Task: estimate the WC result for a neutral Ga vacancy (site 1 of 3) in Ga3B2P5 (R3m) (30-atom cell, from the pure elements) (remark: doubtful: it includes the strain energy of another functional's geometry).
Answer: defect formation energy 2.26 eV

Q: What does r2SCAN meta-GGA give for a neutral Ca vacancy in Ca$_{2}$ScPt$_{4}$Si$_{3}$ (C222) (relative to the pure elements, supercell of 30 atoms) (remark: doubtful: it includes the strain energy of another functional's geometry)?
A: The defect formation energy is 3.16 eV.

Task: estimate the PET-OMat-S (machine-learned potential) result for neutral Cu at an interstitial site in RbCrSe$_{2}$ (R3m) (relative to the pure elements, supercell of 28 atoms).
Answer: defect formation energy 1.04 eV

Task: estimate the r²SCAN+rVV10 result for a neutral Ti antisite on the Mo site in ZrTiMoCu (F$\bar{4}$3m) (relative to the pure elements, supercell of 32 atoms).
Answer: defect formation energy 0.56 eV

Q: What does MACE-MPA-0 (machine-learned potential) give for a neutral Zr vacancy in Sc$_{3}$ZrSn$_{2}$ (P$\bar{4}$m2) (relative to the pure elements, supercell of 24 atoms)?
A: The defect formation energy is 1.12 eV.

Q: What does HSE06 hybrid DFT give for a neutral In vacancy in ordered Nb$_{2}$In$_{0.5}$Ga$_{0.5}$C (P$\bar{6}$m2) (relative to the pure elements, supercell of 32 atoms) (remark: doubtful: it includes the strain energy of another functional's geometry)?
A: The defect formation energy is 2.36 eV.

Q: What does vdW-DF2 give for a neutral La antisite on the Ru site in LaNiRuGe$_{2}$ (I$\bar{4}$m2) (relative to the pure elements, supercell of 25 atoms) (remark: doubtful: it includes the strain energy of another functional's geometry)?
A: The defect formation energy is 3.04 eV.

Q: What does SG4 give for a neutral Te vacancy (site 1 of 2) in Sc$_{5}$Te$_{2}$ (Cmcm) (28-atom simulation cell, Sc-rich chemical potentials) (remark: doubtful: it includes the strain energy of another functional's geometry)?
A: The defect formation energy is 1.51 eV.

Q: What does TM give for a neutral Ca vacancy in Ca$_{6}$NbO$_{8}$ (Fm$\bar{3}$m) (relative to the pure elements, supercell of 30 atoms) (remark: doubtful: it includes the strain energy of another functional's geometry)?
A: The defect formation energy is 1.39 eV.

Q: What does MACE-MPA-0 (machine-learned potential) give for a neutral Pd self-interstitial in YPd$_{2}$Sn (P6$_{3}$/mmc) (relative to the pure elements, supercell of 32 atoms)?
A: The defect formation energy is -0.59 eV.

Task: estimate the HSE06+D3(BJ) result for a neutral Hf antisite on the Zr site in ordered Hf$_{0.5}$Zr$_{0.5}$SeTe (P$\bar{3}$m1) (relative to the pure elements, supercell of 48 atoms) (remark: doubtful: it includes the strain energy of another functional's geometry).
Answer: defect formation energy 0.12 eV

Task: estimate the r²SCAN+SOC result for a neutral In-on-Ir antisite (9-fold site) in Ir5In2Sn5 (I4mm) (36-atom cell, from the pure elements).
Answer: defect formation energy 2.37 eV

Task: estimate the GGA-PBEsol result for a neutral N vacancy (site 3 of 4) in Hf5VC2N4 (P3m1) (48-atom cell, from the pure elements) (remark: doubtful: the cells may differ in a second way, such as a distortion that only some of them made, so their differences needn't come from the stated change).
Answer: defect formation energy 3.29 eV

Q: What does r²SCAN+rVV10 give for a neutral S vacancy (site 2 of 6) in Mg3Pb5S8 (Amm2) (32-atom cell, from the pure elements)?
A: The defect formation energy is 3.12 eV.

Q: What does r2SCAN meta-GGA give for a neutral Mg antisite on the Ga site (site 1 of 3) in MgGa$_{5}$ (C2/m) (36-atom simulation cell, Mg-rich chemical potentials)?
A: The defect formation energy is -0.32 eV.

Task: estimate the r²SCAN+D3(BJ) result for a neutral Ga antisite on the Sn site in Ag$_{2}$GaSnSe$_{4}$ (I$\bar{4}$) (relative to the pure elements, supercell of 40 atoms).
Answer: defect formation energy -1.28 eV